* gas-phase protonolysis TS for Ga(C₂H₅)₃ + PH₃ → Ga(C₂H₅)₂(PH₂) + C₂H₆, along the singlet reaction coordinate: ωB97X-D3(BJ) d(Ga–C) of the breaking bond 2.17 Å, Mayer bond order of the breaking Ga–C bond 0.60, d(H–P) of the breaking bond 1.76 Å, Mayer bond order of the breaking H–P bond 0.45, distance between the Ga and P atoms of the bond being made 2.54 Å, forming-bond Ga-P Mayer BO 0.48